Calculated properties

hafnon (HfSiO<sub>4</sub>), nickel-for-hafnium substitution, charge -2, spin 1, about C2v symmetry, nucleus: Ni with 6 O at 2.07 to 2.20 Å, part of the defect and with the most spin; PBEsol on HSE06 geometries (remark: not checked against measurements); C<sub>Q</sub>(⁶¹Ni): -12.2 MHz